Computed values

1. VAl₃ in No. 139, D022 structure, [100] tensile loading, all other stress components relaxed to zero: r2SCAN (remark: run without spin, though a magnetic state lies lower at the highest stress) separation of the vanadium–aluminum neighbours most extended by the load at 0% applied tensile strain 2.782 Å, separation of the vanadium–aluminum neighbours most extended by the load at 1% applied tensile strain 2.797 Å, separation of the vanadium–aluminum neighbours most extended by the load at 2.5% applied tensile strain 2.820 Å, separation of the vanadium–aluminum neighbours most extended by the load at 5% applied tensile strain 2.860 Å, separation of the vanadium–aluminum neighbours most extended by the load at 7.5% applied tensile strain 2.902 Å, separation of the vanadium–aluminum neighbours most extended by the load at 10% applied tensile strain 2.946 Å